DFT results

Within r²SCAN+D3(BJ)-ATM, Ba2GaNbO6 [#225] (+3% biaxial strain in the (111) plane, other dimensions held) is found to have a lowest q = 0 optical phonon frequency ν_opt (minus sign if imaginary) of 113.4 cm-1, an average high-frequency dielectric constant of 4.758, a mean long-wavelength refractive index of 2.181 and a linear birefringence (e-ray index minus o-ray index) of -0.017.
PtNiGe2Si2 [#166] (+2.4% uniaxial strain along [0001], other dimensions held) was studied in MACE-MPA-0 (machine-learned potential), where its lowest q = 0 optical phonon frequency ν_opt (minus sign if imaginary) equals 34.33 cm-1.